DFT results

hexagonal AlN (aluminum nitride) [P6_3mc], B4 phase, fixed isotropic pressure 8 GPa, tensile axis [2-1-10], all other stresses relaxed, hydrostatic state as the reference for stress and strain by r2SCAN meta-GGA -> interatomic distance of the most elongated Al-N neighbor pair at 12.5% strain in tension 1.929 Å, interatomic distance of the most elongated Al-N neighbor pair at 13.8% strain in tension 1.932 Å, interatomic distance of the most elongated Al-N neighbor pair at 14.4% strain in tension 1.933 Å, interatomic distance of the most elongated Al-N neighbor pair at 14.7% strain in tension 1.932 Å